Calculated properties

compound	symmetry	measured	method	remark	calculated band-gap energy [eV]
FeSn2	I4/mcm	-	vdW-DF-C09	not the ground state	0.00
BeZnTe$_2$	Cm, No. 8	-	B1WC	-	2.83
RuPdNi$_2$Ge$_2$	P4mm, No. 99	-	PBEsol	-	0.00
FeS	P4/nmm	FeS (P-62c): band gap 0.1 eV (p-type)	HSE06+D3(BJ)	-	0.00